Calculated properties

Calculations on Ca2SiGe3O10 (space group P-1) with TM (remark: doubtful: it includes the strain energy of another functional's geometry) yield a mixing energy relative to CaGe₂O₅ and CaSi₂O₅ in the C2/c structure of 21.81 meV per atom.

With hybrid DFT (HSE06), we obtain for CaSiGeO5 (space group C2/c) (remark: doubtful: it includes the strain energy of another functional's geometry) a mixing energy relative to CaGe₂O₅ and CaSi₂O₅ in the C2/c structure of -39.61 meV per atom.

Calculations on ordered CaSi₁.₅Ge₀.₅O₅ (space group P1̄, #2) with r²SCAN+rVV10 yield a mixing energy relative to CaGe₂O₅ and CaSi₂O₅ in the C2/c structure of -18.15 meV per atom.